{"formula": "Mo4S6Se4Sn", "sg": "P3m1, trigonal", "case": "pressure: 0.5 GPa", "xc": "r2SCAN+rVV10", "electronic density of states near the Fermi level (within about 0.4 eV) [states/eV per atom]": 0.440}
{"formula": "Br2LiO4Sb3", "sg": "Amm2, orthorhombic", "case": "biaxially strained by +1% in the (100) plane", "xc": "HSE06", "calculated energy band gap [eV]": 2.6}